Computed values

Q: What does r²SCAN give for Y6ScGaN8 (P2/m) (+3% biaxial strain in the (001) plane, other dimensions held)?
A: The directionally averaged hole effective mass (harmonic mean) is 0.416 m₀, the strain energy per atom is 30.65 meV per atom and the average of the two in-plane principal stresses (tension taken as positive) is 11.51 GPa.

Q: What does PBEsol give for Ga8AsP3Sb4 (C2) (on the lattice of Al8AsP3Sb4)?
A: The directionally averaged hole effective mass (harmonic mean) is 0.079 m₀.

Q: What does r²SCAN give for lead metatantalate (PbTa2O6) (P-31m, No. 162)?
A: The directionally averaged hole effective mass (harmonic mean) is 0.660 m₀.

Task: estimate the r2SCAN+D4 result for ordered GaTe0.25Se0.75 (P6_3mc, No. 186) (uniaxially strained by +0.5% along [1-100]).
Answer: directionally averaged hole effective mass (harmonic mean) 0.227 m₀

Q: What does r2SCAN+D4 give for CCl3F3Si (C2/m, No. 12) (at 1 GPa) (remark: doubtful)?
A: The directionally averaged hole effective mass (harmonic mean) is 2.294 m₀.

Task: estimate the HSE06 result for As3Cl14Br (I4/m, No. 87) (remark: doubtful).
Answer: directionally averaged hole effective mass (harmonic mean) 5.992 m₀

Q: What does HSE06 give for lithium barium orthosilicate (Li2BaSiO4) (I-42m, No. 121) (remark: doubtful)?
A: The directionally averaged hole effective mass (harmonic mean) is 1.179 m₀.

Q: What does PBEsol give for TaNi2LaO6 (R3, No. 146)?
A: The directionally averaged hole effective mass (harmonic mean) is 2.589 m₀, the GH is 54.02 GPa, the E_Hill is 143.9 GPa, the C11 is 234.2 GPa and the C12 is 124.0 GPa.